DFT results

| crystal | space group | case | functional | remark | result |
|---|---|---|---|---|---|
| VPt3 | Pm-3m | (111) surface, 6.8 Å film | DFT-PBE | - | mean nearest-neighbour distance 2.701 angstrom; geometric slab thickness excluding atomic radii 4.476 angstrom; shortest nearest-neighbor distance 2.692 angstrom |
| Al3P2As | Pmn21 | (100) surface, 3.9 Å film | DFT-PBE | - | mean nearest-neighbour distance 2.326 angstrom; geometric slab thickness excluding atomic radii 2.606 angstrom; shortest nearest-neighbor distance 2.300 angstrom |
| (11-20) TiW2 surface | P-3m1 | 8.9 Å thick film | DFT-PBEsol | - | mean nearest-neighbour distance 2.625 angstrom; geometric slab thickness excluding atomic radii 6.731 angstrom; shortest nearest-neighbor distance 2.592 angstrom |
| (001) orthorhombic SrSnO3 surface | Pnma | 8.7 Å thick film | DFT-PBE | - | mean nearest-neighbour distance 2.139 angstrom; geometric slab thickness excluding atomic radii 7.807 angstrom; shortest nearest-neighbor distance 1.967 angstrom |
| InGa2Al2As5 | R3m | (11-20) surface, 8.1 Å film | DFT (LDA) | - | mean nearest-neighbour distance 2.437 angstrom; geometric slab thickness excluding atomic radii 7.085 angstrom; shortest nearest-neighbor distance 2.406 angstrom |
| delafossite YCuO2 | R-3m | (11-20) surface, 5.3 Å film | DFT-PBEsol | - | mean nearest-neighbour distance 1.891 angstrom; geometric slab thickness excluding atomic radii 3.277 angstrom; shortest nearest-neighbor distance 1.792 angstrom |
| VRuSi | F-43m | (110) surface, 6.0 Å film | DFT-PBEsol | - | mean nearest-neighbour distance 2.385 angstrom; geometric slab thickness excluding atomic radii 3.993 angstrom; shortest nearest-neighbor distance 2.348 angstrom |
| (100) RbLiS surface | P4/nmm | 8.7 Å thick film | DFT-PBEsol | - | mean nearest-neighbour distance 2.665 angstrom; geometric slab thickness excluding atomic radii 6.912 angstrom; shortest nearest-neighbor distance 2.390 angstrom |
| HfZrO4 | I41/a | (110) surface, 3.6 Å film | DFT-PBE | - | mean nearest-neighbour distance 1.996 angstrom; geometric slab thickness excluding atomic radii 1.924 angstrom; shortest nearest-neighbor distance 1.992 angstrom |
| (10-10) wurtzite AlN surface | - | 13.5 Å thick film | DFT-PBEsol | - | mean nearest-neighbour distance 1.851 angstrom; geometric slab thickness excluding atomic radii 11.60 angstrom; shortest nearest-neighbor distance 1.770 angstrom |
| Sb2S3 | C2/m | sheet, 2 layers | PBE+D3(BJ) | - | mean nearest-neighbour distance 2.508 angstrom; vertical distance between the top and bottom atoms 15.63 angstrom; average interlayer distance d 9.008 angstrom |
| (111) Tl surface | Im-3m | 12.6 Å thick film | DFT-PBE | - | mean nearest-neighbour distance 3.378 angstrom; geometric slab thickness excluding atomic radii 11.03 angstrom; shortest nearest-neighbor distance 3.351 angstrom |
| (100) YRu2Si2 surface | I4/mmm | 8.3 Å thick film | DFT-r2SCAN | - | mean nearest-neighbour distance 2.496 angstrom; geometric slab thickness excluding atomic radii 6.256 angstrom; shortest nearest-neighbor distance 2.336 angstrom |
| (11-20) In2CTe surface | R3m | 4.0 Å thick film | DFT-PBE | - | mean nearest-neighbour distance 2.317 angstrom; geometric slab thickness excluding atomic radii 2.679 angstrom; shortest nearest-neighbor distance 2.132 angstrom |
| Sb2Te3 | R-3m | sheet, 1 layer | PBE+D3(BJ) | - | mean nearest-neighbour distance 3.016 angstrom; vertical distance between the top and bottom atoms 7.395 angstrom; unit cell dimension a 4.226 angstrom |
| GeSiO4 | Cmmm | (010) surface, 12.3 Å film | DFT-PBEsol | - | mean nearest-neighbour distance 1.797 angstrom; geometric slab thickness excluding atomic radii 11.63 angstrom; shortest nearest-neighbor distance 1.701 angstrom |
| arsenopyrite (FeAsS) | - | (100) surface, 5.2 Å thick film | DFT (LDA) | doubtful | mean nearest-neighbour distance 2.174 angstrom; geometric slab thickness excluding atomic radii 3.390 angstrom; shortest nearest-neighbor distance 2.146 angstrom |
| (11-20) GaAlN2 surface | P3m1 | 9.5 Å thick film | DFT-PBE | - | mean nearest-neighbour distance 1.876 angstrom; geometric slab thickness excluding atomic radii 8.053 angstrom; shortest nearest-neighbor distance 1.803 angstrom |
| BaRh2AsP | I4mm | (100) surface, 7.9 Å film | DFT-PBEsol | - | mean nearest-neighbour distance 2.511 angstrom; geometric slab thickness excluding atomic radii 6.903 angstrom; shortest nearest-neighbor distance 2.249 angstrom |
| InGaSSe | Cm | 2D form, 2-layer | PBE+D3(BJ) | - | mean nearest-neighbour distance 2.455 angstrom; vertical distance between the top and bottom atoms 13.12 angstrom; average interlayer distance d 8.053 angstrom |
| (110) SnSi2 surface | I4/mmm | 7.1 Å thick film | DFT-PBEsol | - | mean nearest-neighbour distance 2.618 angstrom; geometric slab thickness excluding atomic radii 4.732 angstrom; shortest nearest-neighbor distance 2.449 angstrom |
| (11-20) CoNi2Si6 surface | P-3m1 | 3.8 Å thick film | DFT-PBE | - | mean nearest-neighbour distance 2.300 angstrom; geometric slab thickness excluding atomic radii 2.092 angstrom; shortest nearest-neighbor distance 2.281 angstrom |
| (100) Cu3Al2 surface | C2/m | 7.1 Å thick film | DFT-PBEsol | - | mean nearest-neighbour distance 2.506 angstrom; geometric slab thickness excluding atomic radii 5.899 angstrom; shortest nearest-neighbor distance 2.495 angstrom |
| (010) GeSnO4 surface | Cmmm | 13.3 Å thick film | DFT-r2SCAN | - | mean nearest-neighbour distance 1.927 angstrom; geometric slab thickness excluding atomic radii 12.43 angstrom; shortest nearest-neighbor distance 1.841 angstrom |